DFT results

DFT-r2SCAN gives P at the Σ9 (114)[1-10] symmetric tilt grain boundary in bcc Mo (substitutional at Mo site, 4.75 solute atoms/nm²) a nearest-neighbour P–Mo spacing (minimum) of 2.45 Å, a QTAIM (Bader) atomic charge of the P solute of -1.17 e and a Δδn (normal expansion, relative to clean GB) of -0.31 Å.